Calculated properties

MgPtZn (Imma) was studied in r2SCAN, where its DOS at E_F equals 0.29 per eV per atom. Cr2CoNi9 (P4/mmm) was studied in r2SCAN, where its CIE 1976 lightness equals 83, its a* equals 2, its CIE 1976 b* coordinate equals -2 and its colour coordinate C* (CIELAB) equals 3. Ba2CdTe2F2 (P-4m2) was studied in r2SCAN+rVV10 shifted to the HSE06 gap, where its long-wavelength index of refraction equals 2.30, its high-frequency dielectric constant ε_∞ equals 5.29, its n(589 nm) equals 2.46, its birefringence Δn at long wavelengths equals 0.064, its optical birefringence at 589 nm equals 0.100 and its direct-transition absorption onset at α = 1 × 10⁴ cm⁻¹ equals 2.75 eV. Ca2Pt2Sn3 (C2/m) was studied in r2SCAN, where its optical absorption per unit volume of a small spherical particle in water between 400 and 700 nm equals 20 μm²/μm³ and its optical absorption per unit volume of a small spherical particle in water between 700 and 1350 nm equals 5.9 μm²/μm³.